Computed values

Na$_{2}$Co$_{3}$Al$_{2}$O$_{9}$ [No. 12] / r2SCAN+U / volume per atom 11.1 Å³/atom
ferroferric oxide [No. 10] / r2SCAN+U / formation energy -1.51 eV atom⁻¹; vs experiment: Fe3O4 (magnetite, Fd-3m): formation enthalpy -1118.4 kJ/mol, or -1.6559 eV/atom (298.15 K)
CuTaNbSe$_{4}$ [No. 10] / r2SCAN+rVV10 / magnetic moment 0.00 μB/atom
magnesium fluorosilicate [No. 149] / r²SCAN / r2SCAN high-frequency relative permittivity 1.95